{"formula": "monoclinic Se8Sn3Zr", "sg": "P2/m, #10", "xc": "r²SCAN+D3(BJ)", "formation energy [eV atom⁻¹]": -0.67}
{"formula": "geikielite (magnesium titanate)", "xc": "DFT-LDA", "theoretical band-gap energy [eV]": 3.58, "measured": "band gap 3.7 eV (geikielite)"}
{"formula": "Rh2CoSe6", "sg": "C2/m", "case": "(100) surface, 9.1 Å film", "xc": "HISS", "density of states within about 0.2 eV of the Fermi energy [states/eV per atom]": 0.564}
{"formula": "tetragonal Nb5Ta2Ti", "sg": "I4/mmm, #139", "case": "neutral vacancy on the Nb sublattice (next to 8 Nb), relative to the pure elements, supercell of 32 atoms", "xc": "DFT (r2SCAN)", "defect formation energy [eV]": 2.90}
{"formula": "VCo3", "sg": "Pm-3m", "case": "W substituting for V, 1 in 8", "xc": "mBEEF", "density of states within about 0.4 eV of the Fermi energy [states/eV per atom]": 0.688}
{"formula": "triclinic ordered Sn0.5Ge0.5Se0.125Te0.875", "sg": "P1, #1", "case": "neutral Sn-on-Te antisite defect (site 6 of 7), relative to the pure elements, supercell of 32 atoms", "xc": "SG4", "remark": "doubtful: it includes the strain energy of another functional's geometry", "defect formation energy [eV]": 1.28}
{"formula": "orthorhombic CoHfSi3(100) surface", "sg": "Cmmm, #65", "case": "3.8 Å thin film", "xc": "r²SCAN+rVV10", "density of states within about 0.2 eV of the Fermi energy [states/eV per atom]": 0.783}
{"formula": "RbPtO6I", "sg": "P312", "case": "(11-20) surface, 5.2 Å film", "xc": "vdW-DF2", "electron affinity (EA) [eV]": 4.70}
{"formula": "trigonal Co2Ge2ScZn", "sg": "P-3m1, #164", "case": "Ni-on-Co substitution, on 1 of 12 sublattice sites", "xc": "DFT (r2SCAN)", "density of states within about 0.4 eV of the Fermi energy [states/eV per atom]": 0.614}
{"formula": "CsLiTeBr2Cl4", "sg": "C2", "xc": "hybrid DFT (HSE06)", "mean atomic volume [Å³ per atom]": 35.5}
{"formula": "tetragonal Ir4Sn6Zr(001) surface", "sg": "I-42m, #121", "case": "14.4 Å thin film", "xc": "DFT (PBEsol)", "WF [eV]": 4.61}
{"formula": "tetragonal Ge (germanium)", "sg": "P4_32_12, #96", "case": "Ag substitutional (site 1 of 2), on 1 of 48 sublattice sites", "xc": "hybrid DFT (HSE06)", "remark": "doubtful: it includes the strain energy of another functional's geometry", "energy of substitution [eV]": 2.06}